DFT results

Compound, Theory, Remark, Result
one Br atom on freestanding graphene with an SW defect, transition-state theory on rev-vdW-DF2 on r2SCAN+rVV10 geometries, "not checked against measurements; bonds of the sheet break open; the atom probably desorbs more easily than it passes; rough, by a factor of ten or more; no tunnelling", "lg(k_cross/s⁻¹) for the barrier through the sheet (from the landing site, 25 °C) -112.7; lg(k_cross/s⁻¹) for the barrier through the sheet (from the landing site, 400 °C) -43.7"
one H atom on a suspended h-BN monolayer with a V_B whose 3 rim atoms are O-substituted, transition-state theory on RPBE-D3(0) on r2SCAN+rVV10 geometries, "not checked against measurements; the atom probably desorbs more easily than it passes; rough, by a factor of ten or more; no tunnelling", "lg(k_cross/s⁻¹) for the barrier through the sheet (from the landing site, 25 °C) -9.1; lg(k_cross/s⁻¹) for the barrier through the sheet (from the landing site, 400 °C) 2.1"
one O2 molecule on free-standing graphene with a six-atom hole (one ring) whose 6 rim atoms each carry one H, transition-state theory on RPBE-D3(0) on r2SCAN+rVV10 geometries, "not checked against measurements; the gas may also react with the sheet; rough, by a factor of ten or more; no tunnelling", "log10(k/s⁻¹) for crossing the permeation barrier, per pore, from the gas at 1 bar and 25 °C -11.2; log10(k/s⁻¹) for crossing the permeation barrier, per pore, from the gas at 1 bar and 400 °C -2.3"
one Br atom on free-standing monolayer h-BN with a four-atom hole (one N and its three neighbours) whose 6 rim atoms each carry one H, transition-state theory on RPBE-D3(0) on r2SCAN+rVV10 geometries, "not checked against measurements; the atom probably desorbs more easily than it passes; rough, by a factor of ten or more; no tunnelling", "lg(k_cross/s⁻¹) for the barrier through the sheet (from the landing site, 25 °C) -18.7; lg(k_cross/s⁻¹) for the barrier through the sheet (from the landing site, 400 °C) -2.0"